DFT results

formula  system  method  remark  result
a single Sn adatom at a B step (with a triangular microfacet) of Pt(111)  -  RPBE  the same calculation in r2SCAN+rVV10 missed its lab check on barriers  upper-terrace diffusion barrier (hopping) 0.195 eV
hexagonal ZnO (P63mc) with Ge substituting for 2.78% of the Zn atoms (1.2×10²¹ cm⁻³)  ordered array of charge-neutral dopants, undoped r2SCAN cell parameters, dopant point group 3m  r2SCAN meta-GGA  not checked against measurements; another form is close in energy, and other methods may prefer it  Δ_SOC(EF − EC) for the undoped host with rigid bands at the same electron concentration n 0.000 eV